When monoclinic CaGe2O8Pb3 (C2, No. 5) is calculated with hybrid DFT (HSE06), the computed band gap is 4.02 eV.
We ran hybrid DFT (HSE06) on the (001) surface of CoVO4 (C2/m) (17.8 Å film) and found that its ionization potential is 7.54 eV.
We ran hybrid DFT (HSE06) on Ga substituting for Ti in TiSi2C3 (P3m1) (1 in 9) and found that its computed widest gap near the Fermi level is 2.048 eV and its computed gap between filled and empty levels is 0.000 eV.
We ran DFT (PBEsol) on the (100) surface plane of orthorhombic AgN2NaO4 (Fdd2, No. 43) (thickness t = 5.8 Å) and found that its mean distance to the nearest neighbour is 1.497 Å.
When the (100) surface of CaCoSb2 (P4/nmm) (8.5 Å film) is calculated with r²SCAN+rVV10, the work function is 4.08 eV.
We ran DFT (r2SCAN) on a substitutional Si impurity at the O site (Si(O)) (3-fold site) in orthorhombic calcium zirconium oxide (substitution level 1/24) (remark: doubtful: two programs disagree under PBEsol) and found that its largest spin moment on one atom is 0.764 μB.
When a neutral Nb-on-Mo antisite (site 3 of 6) in TiNbMo14 (Cmmm) (32-atom cell) is calculated with r²SCAN+SOC, the density of states within about 0.4 eV of the Fermi level is 0.524 states/eV per atom.
When the (100) surface plane of tetragonal CoSc2Si2 (P4/mbm, No. 127) (thickness t = 15.2 Å) is calculated with MACE-MPA-0 (machine-learned potential), the surface energy is 1.64 J/m².
We ran DFT (r2SCAN) on a neutral Pb vacancy (site 3 of 7) in Pb7SSe4Te2 (I4mm) (28-atom cell) (remark: doubtful: the cell, or its vacuum, may be too small for this result) and found that its mean outward shift of the defect site's first shell of neighbours is 0.051 Å.
We ran GLLB-SC on trigonal AsBa2H2Mg2P (P31m, No. 157) and found that its hole mass (harmonic mean over directions) is 0.728 m_e.
When the (010) surface plane of monoclinic Cu2MnZn6 (C2/m, No. 12) (thickness t = 7.6 Å) is calculated with HSE12 (remark: not the ground state; doubtful: it includes the strain energy of another functional's geometry), the surface energy is 1.12 J/m².
We ran HSE03 on orthorhombic AgAu3La2 (Fmmm, No. 69) and found that its density of states within about 0.4 eV of the Fermi level is 0.654 states/eV per atom.
We ran hybrid DFT (HSE06) on a neutral Te vacancy (V(Te)) (next to 1 Cd and 3 Mg) in monoclinic Cd3Mg2Se3Te2 (Cm, No. 8) (relative to the pure elements, supercell of 30 atoms) (remark: doubtful: it includes the strain energy of another functional's geometry) and found that its defect formation energy is 3.32 eV.
When monoclinic AlCu3In4Ni2 (Cm, No. 8) is calculated with DFT (r2SCAN), the volume is 15.9 Å³ per atom.
When triclinic Ag2GeP6Si2Sn (P1, No. 1) is calculated with DFT (PBEsol), the bulk modulus is 82 GPa.
We ran TM on α-calcium fluoride and found that its onset of strong absorption (10 per μm) is 7.869 eV, its reflectance at 589 nm is 4.351 %, its refractive index at 589 nm is 1.527, its extinction coefficient at 589 nm is 0.000, its refractive index at 193 nm is 1.688 and its extinction coefficient at 193 nm is 0.000. When it is measured, the refractive index is 1.43 (typical value).
We ran MACE-MPA-0 (machine-learned potential) on a substitutional Cu impurity at the Ni site (Cu(Ni)) in tetragonal NiV7 (I4/mmm, No. 139) (substitution level 1/4) and found that its substitution energy is 0.70 eV.
We ran r²SCAN+rVV10 on a neutral Sb vacancy (V(Sb)) (site 3 of 8) in triclinic AlGa6InSb8 (P1, No. 1) (relative to the pure elements, supercell of 32 atoms) (remark: doubtful: it includes the strain energy of another functional's geometry) and found that its defect formation energy is 3.11 eV.
We ran DFT (PBEsol) on zinc-blende MgSe (F-43m) and found that its computed band gap is 2.52 eV. As measured, MgSe (F-43m) has a band gap of 4.0 eV (zincblende).
We ran DFT (r2SCAN) on Na substituting for Ca in CaSnO3 (R-3) (1 in 8) and found that its lattice constant a is 5.493 Å, its lattice constant c is 15.38 Å, its mean distance from the doped site to its 6 nearest neighbours is 2.423 Å and its change in volume per atom is 0.157 %.
We ran BEEF-vdW on a substitutional F impurity at the O site (F(O)) (site 3 of 5) in monoclinic ZnMoO4 (zinc molybdate) (C2/m, No. 12) (substitution level 1/16) and found that its net spin moment of the cell is 1 μB and its largest spin moment on one atom is 0.668 μB.
We ran r²SCAN+rVV10 on the (110) surface plane of tetragonal MnTaTi (I4mm, No. 107) (thickness t = 10.7 Å) and found that its computed band gap is 0.00 eV.
When Gd3YO6 (R-3) is calculated with DFT (r2SCAN), the largest spin moment on one atom is 6.912 μB.
We ran hybrid DFT (HSE06) on the (100) surface plane of tetragonal AgIn5Sb (I4mm, No. 107) (thickness t = 6.6 Å) and found that its computed band gap is 0.00 eV.